Computed values

According to r²SCAN-D4//ωB97X-D3(BJ), gaseous IrI(CO) (name: carbonyliodoiridium) (remark: not checked against measurements; probably a little low, as the bonds to iodine come out too short) has an anion vertical detachment energy of 3.38 eV.
According to CCSD(T)//ωB97X-D3(BJ), gaseous SiH2(PMe3) (name: dihydrido(trimethylphosphine)silicon) (remark: not checked against measurements; the ion is at best metastable) has a vertical detachment energy of the anion (weakly bound fragments) of 1.28 eV.
At the PBE0-D3(BJ)//ωB97X-D3(BJ) level, gaseous InMe2(dmae) (name: (2-dimethylaminoethoxo)dimethylindium) (remark: not checked against measurements; the ion is at best metastable) shows a vertical detachment energy (VDE) of the structurally rearranged anion of 1.54 eV.
At the PBE0-D3(BJ)//ωB97X-D3(BJ) level, gaseous C2F2 (name: difluoroacetylene) (remark: not checked against measurements) shows an anion vertical detachment energy of 2.20 eV.